formula & symmetry & case & functional & remark & result \\
\hline
amorphous In-Ga-Zn oxide (In:Ga:Zn = 1:3:2) & - & Zn atom (neighbours O at 1.95, 2.01 and 2.08 Å; H at 1.63 Å; nearest metal Zn at 2.64 Å; 1.63 Å from the defect) at an O vacancy holding one H (charge +1; as H on metal; the missing O was bonded to 1 Ga and 3 Zn; nearest metals Zn at 1.9 Å, Zn at 1.9 Å, Ga at 2.4 Å, Zn at 3.0 Å and Ga at 3.4 Å) & r2SCAN & not checked against measurements; a learned potential made the glass; without the cell's charged background, about 0.2 eV higher per unit of positive charge; with the core hole its sign may differ & initial-state Zn 1s binding-energy shift (relative to its element's mean in the defect-free film) 0.94 eV; initial-state Zn 1s binding-energy shift (relative to the same atom without the defect) 0.28 eV \\
SiH2I2* scission to SiHI2* + H* on Si-terminated RhSi (011) (MnP structure type, axis convention b < a < c) precovered by 8.8 Cl nm⁻² & - & lateral cell area: 1.58 nm² & harmonic transition-state theory on optB88-vdW//rev-vdW-DF2 & the same calculation in rev-vdW-DF2 missed its lab check on clean surfaces' barriers; any barrier to entering the layer is left out; no saddle, and the path may rise further & log10 of the reaction probability per collision from the gas (300 °C, if the layer doesn't block it) -4.7 \\
Ru at the Mo(110)/TaN(0001) coincidence interface with Ta-terminated WC-type TaN & - & ground-state solute site, one solute per 1.05 nm² of interface, lattice-matched at 15:14 surface cells with a 0.4° twist, TaN strained by 1.4% and -0.7% & r2SCAN & an idealized interface, with no sites tried inside the TaN & shortest Ru-Mo distance from the solute 2.68 Å; shortest Ru-Ta distance from the solute 2.77 Å; Bader charge of the Ru solute -0.99 e; Voronoi volume of the Ru solute 16.2 Å³ \\
La2O3 in non-crystalline form & - & reaction La-O + NH3 → La-NH2 + H-O of one molecule with one La-O bond, site: 2.36 Å La–O bond (typical), attacked La CN 6 (O), leaving O with 4 La neighbours at 100°, 120° and 133° to the bond, empty glass before the molecule comes & r2SCAN+rVV10 & a learned potential made the glass & Bader charge of the attacked La 2.06 e; Bader charge of the leaving O -1.38 e \\
fluorinated m-HfO2(-111) at a coverage of 18.3 F atoms nm⁻² & - & surface F atom (bonded to Hf, and to Mo of the adsorbate; level with the adsorbate-free surface's top heavy atom) beside intact adsorbed MoOCl4, coverage = 0.76/nm2 & r2SCAN ΔSCF on r2SCAN+rVV10 geometries & its lab check passed, but had no case like this; the surface is metastable, as it has a lower form & core-level F 1s binding energy (from the vacuum level of the adsorbate-free surface, calibrated to one measured line) 691.34 eV \\
SiOₓ (amorphous, x = 1.5, cell formula Si44O66) & - & one He atom, at one cell's bottleneck, in a ring of 7 Si and 6 O atoms, centred 2.16 Å from the nearest atom of the undisturbed glass, closest contact He to O 2.34 Å & rev-vdW-DF2 on r2SCAN+rVV10 geometries & not checked against measurements; the glass is a bond-switching model & barrier to permeation (highest point of the easiest path through the glass, relative to the free gas) 0.36 eV; barrier to diffusion (highest point of the easiest path through the glass, relative to the lowest site) 0.42 eV \\
gaseous Cr(CO)5(OH2) & - & name: aquapentacarbonylchromium & ωB97X-D3(BJ) & - & shortest Cr-C distance (center to ligand) 1.848 Å; longest Cr-C distance (center to ligand) 1.918 Å; Cr-O distance (center to ligand) 2.241 Å; smallest C-Cr-C angle 89 degrees; largest C-Cr-C angle 179 degrees; smallest C-Cr-O angle 88 degrees \\
NbC & Fm-3m & interstitial F atom, F pushes one C aside and takes its lattice position, HF/H2 atmosphere at 1 bar of each gas, barring compound formation & PBEsol on rescaled r2SCAN geometries & not checked against measurements; the defect's cell may have distorted, which slightly raises its energy & log10 of the solubility in F atoms per host atom (100 °C) -62.1; log10 of the solubility in F atoms per host atom (400 °C) -35.9; log10 of the solubility in F atoms per host atom (800 °C) -23.6 \\
the transition state of the gas-phase protolysis RuClF4 + HCl → RuCl2F3 + HF & - & quartet path & ωB97X-D3(BJ) & - & H-F distance (forming bond) 1.29 Å; H-F Mayer bond order (forming bond) 0.29 \\
gas-phase DEA channel TeH(NiPr2) + e⁻ → TeH + NiPr2⁻ & - & - & r2SCAN-D4//ωB97X-D3(BJ) & not checked against measurements & thermochemical threshold energy at 0 K 0.72 eV \\
otherwise clean GaAs(001)–c(4 × 4)-α & - & reaction H2(g) + CH3* → H* + CH4(g) (exchange with a surface group; the molecule's H atom bonds to the surface group's C atom, and the rest of the molecule stays on the surface) at a surface Ga atom, an adjacent As H-terminated, middle dimer in its block, cell 1.28 nm² & RPBE//r2SCAN+rVV10 & not checked against measurements & adsorption energy before reaction (negative if bound) 0.04 eV; reaction energy (from the separated reactants to the separated products) 0.39 eV; reaction energy (from the separated reactants to the separated products, at the best site found) -0.42 eV; reaction energy (from the separated reactants to the adsorbed products, before desorption) 0.47 eV \\
reaction Rh(CH2CHCHCH2)(Cp)* → Rh(Cp)* + CH2CHCHCH2* on Rh(211) precovered with 7.3 CO per nm² & - & lateral cell area: 1.78 nm² & harmonic transition-state theory on RPBE//rev-vdW-DF2 & the saddle has no imaginary mode on a rigid slab; a lower path may have been missed; may be too fast, as any rise to the separated fragments isn't counted & log10 of the forward rate constant in s⁻¹ (200 °C) 9.5; log10 of the forward rate constant in s⁻¹ (300 °C) 10.0; log10 of the forward rate constant in s⁻¹ (400 °C) 10.3; log10 of the reaction probability per collision from the gas (300 °C, if the layer doesn't block it) -8.6 \\
2H-MoTe2 & P63/mmc & Pt on Mo's site & HSE06 & spin-orbit coupling matters here, and is left out; less sure for a partly filled d or f shell; a charge may not be stable & transition level above valence band (0/-1) 0.82 eV; transition level below conduction band (0/-1) 0.39 eV; transition level above valence band (-1/-2) 1.05 eV; transition level below conduction band (-1/-2) 0.16 eV \\
CH3O(ads) → HCHO(ads) + H(ads) on Ti5Si3(0001) with mixed Si/Ti termination & - & - & RPBE//rev-vdW-DF2 & the program warned about an electronic state & activation barrier from the adsorbed reactant 1.04 eV \\
(110) surface of tungsten with a 2×1 superstructure of oxygen in threefold hollows at half-monolayer coverage & - & Ti atom (in Cl3Ti; bonded to 3 Cl, and to 2 O of the surface) of the adsorbed product of the step TiCl4 → TiCl3* + Cl*, coverage = 0.88/nm2 & RPBE ΔSCF on r2SCAN+rVV10 geometries & its lab check passed, but had no case like this; its calibration, in a metal, may not carry over; the product may have lower forms; less sure for a transition metal in a compound & core-level Ti 2p3/2 binding energy (from the Fermi level, calibrated to one measured line) 455.46 eV \\
one adsorbed Mn atom on an Au(100) substrate & - & - & RPBE & the same calculation in r2SCAN+rVV10 missed its lab check on barriers & hopping diffusion barrier in the easiest direction 0.735 eV; barrier for exchange with a surface atom 0.090 eV \\
Ge (Fd-3m) with Zn on 3.12% of the Ge sites (1.4×10²¹ cm⁻³) & - & periodic array of neutral dopants, at the undoped r2SCAN lattice, no spin-orbit coupling, conduction band edge taken at L & TASK on r2SCAN geometries & not checked against measurements & Fermi level below the valence band edge (undoped host with as many holes in jellium) 0.791 eV \\
reaction Ir(acac)3* → Ir(CH3C(O)CC(CH3)O)(acac)2* + H* on Ir(111) predosed with 11.2 Al per nm² & - & 1.61 nm² cell, acac: acetylacetonate & harmonic transition-state theory on r2SCAN+rVV10//rev-vdW-DF2 & the same calculation in rev-vdW-DF2 missed its lab check on clean surfaces' barriers; the surface itself rearranges; the layer rearranges into a higher form than its reference, and a lower one may exist; the search may have missed a lower arrangement of the layer; may be too fast, as any rise to the separated fragments isn't counted & log10 of the forward rate constant in s⁻¹ (200 °C) -0.1; log10 of the forward rate constant in s⁻¹ (300 °C) 2.2; log10 of the forward rate constant in s⁻¹ (400 °C) 3.9; log10 of the reaction probability per collision from the gas (300 °C) 0.0 \\
non-crystalline In-Zn oxide of metal composition In:Zn = 1:5 & - & O atom (neighbours Zn at 1.94 Å (which has 4 O), Zn at 1.95 Å (4 O), In at 2.11 Å (5 O); 3.9 Å from the defect) at an O vacancy (charge 0; the missing O was bonded to 1 In and 3 Zn; nearest metals Zn at 1.6 Å, Zn at 2.1 Å, Zn at 2.3 Å, In at 2.6 Å and Zn at 3.3 Å), smeared by 1 eV, energy axis anchored to the peak position measured for ZnO & LAK with a full core hole on r2SCAN geometries & such values missed their lab check; a learned potential made the glass & onset of the O K-edge absorption (where the cross-section reaches 0.25 Mb) 531.03 eV; centroid of the O K-edge absorption (over 528 to 548 eV) 538.42 eV; peak energy of the O K-edge absorption (1st of 3 peaks) 534.3 eV; peak energy of the O K-edge absorption (2nd of 3 peaks) 537.6 eV; peak energy of the O K-edge absorption (3rd of 3 peaks) 543.4 eV \\
the aqueous cleavage of the Ge-O bond of Ge(GeH3)2(OH)-OGeH3 (a cluster model of germanium's native oxide) by HF2⁻ & - & 3 further explicit waters, etchant at 1 mol/L, associative path & r2SCAN-D4/SMD//B3LYP-D4 & this method missed its lab check; the change with temperature is unreliable & log10 of the Eyring rate per bond in s⁻¹ (80 °C, 1 mol/L of etchant) 5.3 \\
supported Pd_5 cluster on a single layer of MoSe2 & - & unreacted with the surface & PBEsol & the same calculation in r2SCAN+rVV10 missed its lab check & energy of the heaped or upright form less the flat-lying form -0.26 eV \\
the reaction MoOCl4* + H* → MoOCl3* + HCl* on Si-terminated Mo3Si(110) precovered with 14.8 H per nm² & - & 1.35 nm² cell & rev-vdW-DF2 & this method missed its lab check on clean surfaces' barriers; the barrier may be too high, as the path starts above the reactants' lowest state; the layer rearranges into a higher form than its reference, and a lower one may exist; the clean surface's value is doubtful; the barrier may be too low, as DFT didn't follow the whole path & energy of the transition state less that on the clean surface, both relative to the gas 1.33 eV \\
bare β-Si3N4(0001) & - & surface Si atom (bonded to 3 N, and to O of the adsorbate; 0.3 Å below the adsorbate-free surface's top heavy atom; Si-N 1.61 to 1.78 Å, Si-adsorbate O 1.83 Å) beside intact adsorbed hexafluoroacetylacetone (enol), coverage 0.67 per nm² & r2SCAN ΔSCF on r2SCAN+rVV10 geometries & its lab check passed, but had no case like this; the surface is metastable, as it has a lower form; at best metastable, as a reacted form is lower & core-level Si 2p3/2 binding energy (from the vacuum level of the adsorbate-free surface, calibrated to one measured line) 107.36 eV; core-level Si 2p3/2 binding-energy shift (relative to the substrate's own line) 0.55 eV; initial-state part of the Si 2p3/2 shift (relative to the substrate's own line) 0.46 eV; final-state (screening) part of the Si 2p3/2 shift (relative to the substrate's own line) 0.09 eV \\
near-interfacial V_O defect with one Cl atom added, a-HfO2 on a-SiO2 & - & 1.2 Å from interface 1 on the amorphous HfO2 side & HSE06 & one site in one model; a metastable level; the glass itself may hold the carrier; this method missed its lab check & transition level above valence band of amorphous HfO2 (0/-1) 4.70 eV \\
β-Ga2O3 & C2/m & Li on Ga's site next to Ti on Ga's site, charge +2, spin 3/2, on the Ga site with 4 O at a mean 1.84 Å and the Ga site with 6 O at a mean 2.00 Å, about Cs symmetry, nucleus: Ti with 6 O at 1.88 to 2.13 Å, part of the defect, 3.65 Å from the atom with the most spin & PBEsol on HSE06 geometries & the ground state is unsure & net spin on the atom (in its Voronoi cell) -0.002 electrons \\
3C-SiC & - & interstitial P atom, defects of charge +1, ignoring scattering from mobile carriers & HSE06 (partly with r2SCAN force constants) + T-matrix and Boltzmann transport & the same calculation in r2SCAN missed its lab check on dopants that give free carriers; the defect's scattering is probably a little low; may not be converged in the phonon mesh; rough, as it's largely extrapolated to long waves; from a small supercell, whose images affect the defect strongly & lattice thermal conductivity at 300 K (1e21 defects/cm³) 71.0 W/(m K) \\
half-monolayer O on Mo(110), (2×1) structure with O in threefold-coordinated hollow sites & - & one impact of a neutral 50 eV Ar atom, 0° incidence, targeted 0.1 Å from the highest atom, which is O, passing 0.10 Å from O 1.1 Å over the top and 1.65 Å from Mo level with the top, 0 K slab, when the force on the projectile peaks & PBEsol on r2SCAN geometries & not checked against measurements; one trajectory, not a mean & potential energy (relative to the slab at rest and the projectile far away) 18.93 eV \\
Mg_Ti substitutional defect in amorphous Ti47N33O20 & - & site-averaged & r2SCAN & not checked against measurements; a learned potential made the glass; sites were chosen for an easy hop of the host's atom & binding energy to a neighbouring Ti vacancy (positive if they attract) 0.11 eV; activation energy of the vacancy hop relative to Ti's own (barrier difference less binding) -0.73 eV \\
a shorted capacitor of polar (Pca21) ZrO2 (001) between W(110) electrodes & - & 8 cation planes thick, bcc W strained to fit the film, abrupt single-domain model, polarization counted from cubic fluorite, with 1/2 O removed and 1/2 F added for each outermost cation at its top interface, at the bottom electrode & PBEsol on r2SCAN+rVV10 geometries & the same calculation in r2SCAN+rVV10 missed its lab check; includes any change in the interface's bonding & change in the electron barrier on polarization switching (pointing away from the electrode minus toward it) -0.32 eV \\
CoSi2 & Fm-3m & carbon atoms inserted at random interstitial positions, 12.1 per 100 lattice sites, begun near sites of Co, with those atoms pushed between the sites instead & PBEsol & the lattice partly rebuilt itself on relaxing; a cell changed shape, which a film might not allow; not fully relaxed; cells with the interstitials begun elsewhere end lower & typical distance from C to the nearest C 2.94 Å; typical distance from C to the nearest Co 3.13 Å; typical distance from C to the nearest Si 1.85 Å; typical distance from Co to the nearest Co 2.56 Å; typical distance from Co to the nearest Si 2.24 Å; typical distance from Si to the nearest Si 2.49 Å \\
zinc-blende CdTe & - & In on the Cd site, most stable geometry for each charge state & HSE06 & not checked against measurements & isotropic principal value of the elastic dipole (positive if it expands the crystal) (charge +1, Fermi level at the valence band top) 1.6 eV \\
C-doped cubic BN (F-43m) with 6.25% of the N sites substituted (5.3×10²¹ cm⁻³) & - & neutral dopants on a regular lattice, r2SCAN cell of the dopant-free crystal & r2SCAN & not checked against measurements & change from spin-orbit coupling in the Fermi level's depth in the band (undoped host with as many holes in rigid bands) 0.007 eV \\